Simulation summary

r²SCAN predicts that MgF2 (space group P42/mnm) (rutile-type structure, in tension along [110], other stresses relaxed) has a strain energy (at 1% tensile strain) of 0.7 meV/atom, a strain energy (at 2.5% tensile strain) of 4.1 meV/atom, a strain energy (at 5% tensile strain) of 15.3 meV/atom and a strain energy (at 7.5% tensile strain) of 32.2 meV/atom.

r²SCAN gives gallium oxide (space group C2/m) (monoclinic β-Ga₂O₃ type, a > c > b, β = 104°, strained along the (010) normal with no transverse strain) (remark: past the first instability in r2SCAN) a strain energy (at 27% tensile strain) of 454.6 meV/atom.

r²SCAN gives BN (space group P63mc) (wurtzite structure, in shear on (0001) along [1-100], other stresses relaxed) a strain energy (at 1.4% shear strain) of 1.3 meV/atom, a strain energy (at 3.5% shear strain) of 7.9 meV/atom, a strain energy (at 7% shear strain) of 31.3 meV/atom, a strain energy (at 10.5% shear strain) of 69.8 meV/atom, a strain energy (at 14% shear strain) of 122.5 meV/atom and a strain energy (at 17.5% shear strain) of 188.2 meV/atom.

r²SCAN gives palladium monosilicide (space group Pnma) (structure type MnP, lattice parameters b < a < c, [001] tensile test under uniaxial stress conditions) a strain energy (at 15% tensile strain) of 95.1 meV/atom, a strain energy (at 17.5% tensile strain) of 118.3 meV/atom and a strain energy (at 20% tensile strain) of 139.3 meV/atom.

r²SCAN predicts that tantalum carbide (space group Fm-3m) ((111)[11-2] shear loading, all other σ<sub>ij</sub> = 0) has a strain energy (at 1.4% shear strain) of 1.8 meV/atom, a strain energy (at 3.5% shear strain) of 11.3 meV/atom, a strain energy (at 7% shear strain) of 44.1 meV/atom and a strain energy (at 10.5% shear strain) of 96.1 meV/atom.

r²SCAN predicts that palladium (space group Fm-3m) (tensile loading in the [111] direction, uniaxial stress state) (remark: a lower, probably false magnetic state was set aside; past the first instability in r2SCAN) has a strain energy (at 10% tensile strain) of 68.7 meV/atom, a strain energy (at 12.5% tensile strain) of 103.6 meV/atom, a strain energy (at 15% tensile strain) of 143.3 meV/atom, a strain energy (at 17.5% tensile strain) of 186.6 meV/atom, a strain energy (at 18.8% tensile strain) of 209.3 meV/atom and a strain energy (at 20% tensile strain) of 232.6 meV/atom.

r²SCAN predicts that iridium oxide (space group P4<sub>2</sub>/mnm) (rutile-type structure, uniaxial tension along [110], other stresses relaxed) (remark: past the first instability in r2SCAN) has a strain energy (at 15% tensile strain) of 237.0 meV/atom, a strain energy (at 16.3% tensile strain) of 268.8 meV/atom, a strain energy (at 17.5% tensile strain) of 299.0 meV/atom, a strain energy (at 18.8% tensile strain) of 329.2 meV/atom and a strain energy (at 20% tensile strain) of 357.8 meV/atom.

r²SCAN gives nickel monoaluminide (space group Pm-3m) ((110)[1-10] shear loading, all other σ<sub>ij</sub> = 0) (remark: past the first instability in r2SCAN) a strain energy (at 49% shear strain) of 298.2 meV/atom, a strain energy (at 52.5% shear strain) of 354.3 meV/atom, a strain energy (at 56% shear strain) of 412.6 meV/atom, a strain energy (at 57.8% shear strain) of 441.9 meV/atom and a strain energy (at 59.5% shear strain) of 470.3 meV/atom.

r²SCAN predicts that a periodically ordered alloy containing 1 Sb_P per 8 P lattice sites in indium phosphide (space group F-43m) (F-43m In<sub>8</sub>P<sub>7</sub>Sb cell, zero net charge, (111)[11-2] shear deformation with all other strains free to relax) has a strain energy (at 1.4% shear strain) of 0.4 meV/atom, a strain energy (at 3.5% shear strain) of 2.5 meV/atom, a strain energy (at 7% shear strain) of 9.7 meV/atom, a strain energy (at 10.5% shear strain) of 20.9 meV/atom, a strain energy (at 14% shear strain) of 35.6 meV/atom and a strain energy (at 17.5% shear strain) of 53.3 meV/atom.

r²SCAN predicts that vanadium disilicide (space group P6<sub>2</sub>22) (C40 phase, pure shear stress on the (0001) plane in the [-12-10] direction) has a strain energy (at 1.4% shear strain) of 1.1 meV/atom, a strain energy (at 3.5% shear strain) of 7.0 meV/atom, a strain energy (at 7% shear strain) of 27.7 meV/atom, a strain energy (at 10.5% shear strain) of 61.9 meV/atom, a strain energy (at 14% shear strain) of 108.6 meV/atom and a strain energy (at 17.5% shear strain) of 166.0 meV/atom.

r²SCAN predicts that nickel trialuminide (space group Pnma) (D0_11 (Fe3C-type), axes ordered c < a < b, [001] tensile loading, lateral stresses relaxed to zero) has a strain energy (at 1% tensile strain) of 0.7 meV/atom, a strain energy (at 2.5% tensile strain) of 4.1 meV/atom, a strain energy (at 5% tensile strain) of 15.3 meV/atom, a strain energy (at 7.5% tensile strain) of 32.4 meV/atom, a strain energy (at 10% tensile strain) of 53.4 meV/atom and a strain energy (at 12.5% tensile strain) of 75.7 meV/atom.

r²SCAN gives an ordered alloy with Y on 1 of 16 Mo sites in Mo (space group Im-3m) (neutral Mo15Y cell of symmetry Pm-3m, in tension along [100], other stresses relaxed) a strain energy (at 15% tensile strain) of 258.4 meV/atom and a strain energy (at 17.5% tensile strain) of 314.4 meV/atom.

r²SCAN gives barium fluoride (space group Fm-3m) (cubic fluorite, shear plane (001), shear direction [100], all other σ<sub>ij</sub> = 0) (remark: past the first instability in r2SCAN) a strain energy (at 31.5% shear strain) of 163.1 meV/atom, a strain energy (at 35% shear strain) of 199.8 meV/atom, a strain energy (at 38.5% shear strain) of 238.2 meV/atom, a strain energy (at 42% shear strain) of 277.3 meV/atom and a strain energy (at 45.5% shear strain) of 315.9 meV/atom.

r²SCAN predicts that titanium diboride (space group P6/mmm) (AlB<sub>2</sub> prototype, [2-1-10] tensile loading, all other stresses zero) has a strain energy (at 1% tensile strain) of 1.7 meV/atom, a strain energy (at 2.5% tensile strain) of 10.4 meV/atom, a strain energy (at 5% tensile strain) of 39.6 meV/atom, a strain energy (at 7.5% tensile strain) of 84.9 meV/atom, a strain energy (at 10% tensile strain) of 143.9 meV/atom and a strain energy (at 12.5% tensile strain) of 214.0 meV/atom.

r²SCAN gives pentamolybdenum trisilicide (space group I4/mcm) (W<sub>5</sub>Si<sub>3</sub> structure, sheared on the (110) plane in the [1-11] direction, all other stresses zero) a strain energy (at 21% shear strain) of 212.5 meV/atom, a strain energy (at 24.5% shear strain) of 271.6 meV/atom and a strain energy (at 26.2% shear strain) of 301.6 meV/atom.

r²SCAN predicts that cobalt aluminide (space group Pm-3m) ((123)[11-1] shear loading, all other σ<sub>ij</sub> = 0) (remark: run without spin, though a magnetic state lies lower at the highest stress) has a strain energy (at 1.4% shear strain) of 0.9 meV/atom, a strain energy (at 3.5% shear strain) of 5.5 meV/atom, a strain energy (at 7% shear strain) of 22.1 meV/atom, a strain energy (at 10.5% shear strain) of 48.7 meV/atom, a strain energy (at 14% shear strain) of 84.0 meV/atom and a strain energy (at 17.5% shear strain) of 126.3 meV/atom.